Simulation summary

formula, system, theory, remark, result
InGaZnO4 in the amorphous phase, "In atom (bonded to 5 O at 2.05 to 2.18 Å), quenched, defect-free, sample ID 1", HSE06 on r2SCAN geometries, "such values missed their lab check, which had only other elements; a learned potential made the glass", ¹¹⁵In quadrupole coupling C_Q (eQV_zz/h) 248 MHz
clean (0001) facet of Ru, "MoCl5 adsorbed on a full inhibitor layer of aniline (bound by aniline → C6H6N* + ½ H2; 1.9 per nm²), 1.57 nm² supercell", transition-state theory on r2SCAN+rVV10, "not checked against measurements; the inhibitors move aside, over an unknown barrier; with estimated vibrations", "Arrhenius E_des for intact molecular desorption at 400 °C 4.25 eV; log10 of the pre-exponential for desorption of the adsorbed molecule without reaction, in s⁻¹, at 400 °C 18.6; base-10 logarithm of the rate constant for desorption of the intact molecule in s⁻¹ at 250 °C -22.4; base-10 logarithm of the rate constant for desorption of the intact molecule in s⁻¹ at 400 °C -13.2; base-10 logarithm of the rate constant for desorption of the intact molecule in s⁻¹ at 550 °C -7.4"
a-HfO2 with a surface OH coverage of 6.7 per nm², "reaction PhSH → SPh* + H* (by S-H scission; PhSH = benzenethiol), 10 Pa gas pressure, 1.19 nm² cell", transition-state theory on HSE06-D3(BJ)//r2SCAN+rVV10, "r2SCAN+rVV10 missed its lab check on sticking probabilities; one patch of a glass that a learned potential made; the product can fall back, so it assumes a further step that takes 1 s; with estimated vibrations", "log₁₀ of the net reaction rate per surface site (s⁻¹) at 150 °C, side reactions ignored 0.2; log₁₀ of the net reaction rate per surface site (s⁻¹) at 250 °C, side reactions ignored -2.1; log₁₀ of the net reaction rate per surface site (s⁻¹) at 350 °C, side reactions ignored -4.0; log₁₀ of the net reaction rate per surface site (s⁻¹) at 450 °C, side reactions ignored -5.3"
the intermediate in the aqueous cleavage of the Si-C bond of Si(CH2SiH3)(OH)2-CH2SiH3 (a cluster model of SiC or SiCO) by F⁻, "3 further explicit waters, etchant at 1 mol/L, associative path; at this point: adduct", B3LYP-D4/C-PCM, -, "Si-C bond distance (bond to the leaving group) 1.888 angstrom; d(Si–F) of the new bond 1.866 angstrom; ∠(new bond, bond to LG) 88 deg"